DFT results

compound  symmetry  system  functional  result
monoclinic HfVS₂Se₂  Cm, no. 8  ultrathin sheet, 2 layers  r2SCAN+D3(BJ)  mean NN distance 2.468 Å; thickness excluding van der Waals radii 9.075 Å; mean layer spacing 6.009 Å
tetragonal silver aluminium oxide  I-42d, no. 122  (110) surface plane, 7.0 Å film  HSE06  mean NN distance 1.830 Å; slab thickness between the outermost nuclei 6.191 Å; minimum interatomic distance 1.674 Å
tetragonal SrPtZn  P4/nmm, no. 129  (100) surface plane, 6.5 Å film  r2SCAN  mean NN distance 2.751 Å; slab thickness between the outermost nuclei 4.340 Å; minimum interatomic distance 2.501 Å
tetragonal SrBe₂P₂  I4/mmm, no. 139  (100) surface plane, 9.1 Å film  HSE06  mean NN distance 2.323 Å; slab thickness between the outermost nuclei 7.506 Å; minimum interatomic distance 2.077 Å
SrLa₅Ag₆  -  thin film exposing the (010) face, about 8 Å thick ({110} on the underlying cubic axes), with Cu for the outermost Ag  PBEsol  mean NN distance 3.060 Å; thickness excluding van der Waals radii 5.346 Å; substituent–host nearest-neighbor distance in the film 2.901 Å
tetragonal Mg₈Bi  I4/mmm, no. 139  (100) surface plane, 19.4 Å film  r2SCAN  mean NN distance 3.137 Å; slab thickness between the outermost nuclei 17.71 Å; minimum interatomic distance 3.107 Å
monoclinic In₃Ga₂P₄Sb  Cm, no. 8  (010) surface plane, 6.2 Å film  HSE06  mean NN distance 2.449 Å; slab thickness between the outermost nuclei 4.824 Å; minimum interatomic distance 2.317 Å
orthorhombic TiV₂Si₆  C222, no. 21  (001) surface plane, 19.1 Å film  r2SCAN  mean NN distance 2.484 Å; slab thickness between the outermost nuclei 17.19 Å; minimum interatomic distance 2.425 Å
χ-Fe₅C₂  -  (001) surface plane, 12.2 Å film  PBEsol  mean NN distance 1.938 Å; slab thickness between the outermost nuclei 11.16 Å; minimum interatomic distance 1.884 Å
NbRhCuIn  F-43m  (110) surface, 11.1 Å film  r2SCAN  mean NN distance 2.639 Å; slab thickness between the outermost nuclei 9.299 Å; minimum interatomic distance 2.559 Å
Sr2MgSb2  Cmc21  (100) surface, 9.5 Å film  HSE06  mean NN distance 2.984 Å; slab thickness between the outermost nuclei 7.571 Å; minimum interatomic distance 2.773 Å
hexagonal Mg₃Pd  P6₃/mmc, no. 194  (11-20) surface plane, 11.5 Å film  r2SCAN  mean NN distance 2.660 Å; slab thickness between the outermost nuclei 9.468 Å; minimum interatomic distance 2.513 Å
monoclinic BaTiV₂O₈  C2/m, no. 12  (110) surface plane, 14.1 Å film  PBEsol  mean NN distance 1.769 Å; slab thickness between the outermost nuclei 12.64 Å; minimum interatomic distance 1.621 Å
orthorhombic Cd₂HgSe₂Te  Imm2, no. 44  (100) surface plane, 11.0 Å film  HSE06  mean NN distance 2.658 Å; slab thickness between the outermost nuclei 9.516 Å; minimum interatomic distance 2.599 Å
tetragonal Mg₂IrSi₂  P4/mbm, no. 127  (100) surface plane, 12.4 Å film  r2SCAN  mean NN distance 2.483 Å; slab thickness between the outermost nuclei 11.25 Å; minimum interatomic distance 2.307 Å
CeOs2Si2  I4/mmm  (100) surface, 6.2 Å film  r2SCAN  mean NN distance 2.520 Å; slab thickness between the outermost nuclei 4.258 Å; minimum interatomic distance 2.330 Å